Calculated properties

am-HfO₂ with a surface OH concentration of 6.7 per nm², surface Hf atom (bonded to 6 O, and to C of the adsorbate; 3.2 Å below the adsorbate-free surface's top heavy atom) beside intact adsorbed 1,3-dimethylimidazol-2-ylidene, at a coverage of 0.84/nm² / HSE06 ΔSCF on r²SCAN+rVV10 geometries (remark: its lab check passed, but had no case like this; one small patch, and a learned potential made the glass; its calibration, in a metal, may not carry over; less sure for a transition metal in a compound) / Hf 4f7/2 XPS binding energy referred to the vacuum level of the surface before adsorption and calibrated to a single measured peak 20.65 eV